First-principles data

amorphous InGaZnO4 generated with a cooling rate of 270 K/ps, O atom (bonded to 2 In and 1 Ga; 3.75 Å from the defect) at interstitial H (charge +1; as a hydroxyl; nearest metals Zn at 2.4 Å, Zn at 2.5 Å, Zn at 2.6 Å, Ga at 2.6 Å and In at 2.6 Å) / r2SCAN (remark: not checked against measurements; a learned potential made the glass; without the cell's charged background, about 0.2 eV higher per unit of positive charge; with the core hole its sign may differ) / initial-state O 1s core-level shift (CLS) from the mean O binding energy in the defect-free film: -0.02 eV / initial-state chemical shift of the O 1s XPS binding energy from the same atom's defect-free value: -0.05 eV
amorphous In-Ga-Zn oxide (In:Ga:Zn = 1:1:2), O atom (bonded to 1 In and 3 Zn; 2.19 Å from the defect) at an O vacancy (charge 0; the missing O was bonded to 2 In and 2 Zn; nearest metals Zn at 1.7 Å, In at 2.2 Å, In at 2.6 Å, Zn at 3.0 Å and Ga at 3.1 Å) / r2SCAN (remark: not checked against measurements; a learned potential made the glass; with the core hole its sign may differ) / initial-state O 1s core-level shift (CLS) from the mean O binding energy in the defect-free film: 0.10 eV / initial-state chemical shift of the O 1s XPS binding energy from the same atom's defect-free value: 0.34 eV